Simulation summary

| compound | symmetry | case | functional | remark | result |
|---|---|---|---|---|---|
| Ir1 O6 Ru2 | - | (0001)-oriented slab, ~8 Å slab cut parallel to {111} of the cubic parent structure, with S occupying the outermost O sites | LDA | - | electronic density of states near the Fermi level (within about 0.2 eV) 0.557 states/eV per atom |
| Ag3 Cu1 Ti4 Zr4 | I4mm, tetragonal | - | PBEsol | - | electronic density of states near the Fermi level (within about 0.4 eV) 0.916 states/eV per atom; Hill shear modulus 42.72 GPa; Young's modulus (Voigt–Reuss–Hill average) 114.5 GPa; highest phonon frequency at q = 0 for the cell used in the calculation 277.0 cm-1; mixing enthalpy with respect to P4/nmm ZrTiAg and P4/nmm ZrTiCu 9.810 meV/atom; ν<sub>VRH</sub> 0.340 |
| Co1 Ga1 Hf1 Ni1 | F-43m, cubic | - | r2SCAN+rVV10 | doubtful: it includes the strain energy of another functional's geometry | formation energy -0.53 eV atom⁻¹ |
| Au1 Bi6 Pd1 | R-3, rhombohedral | - | PBEsol | - | lowest optical-branch frequency at the BZ center (negative for an imaginary mode) 24.35 cm-1 |